Calculated properties

Calculations on the initial uptake of MoF6 with no inhibitor on clean Mo(110) vs. amorphous Ta₂O₅ with 4.7 OH/nm² (precursor pressure at the surface 10 Pa) with transition-state theory on rev-vdW-DF2//r2SCAN+rVV10 (no better than guessing on published processes) (remark: this method missed its lab check on sticking probabilities; first steps on ideal surfaces, not a film's selectivity; one patch of a glass that a learned potential made; the slab has a lower form; this approach missed its lab check on selectivity; uptake on Mo(110) may be too high) yield a decadic logarithm of the uptake rate ratio r(Mo(110))/r(Ta₂O₅) at 250 °C of 0.1, a decadic logarithm of the uptake rate ratio r(Mo(110))/r(Ta₂O₅) at 400 °C of 0.9 and a decadic logarithm of the uptake rate ratio r(Mo(110))/r(Ta₂O₅) at 550 °C of 1.6.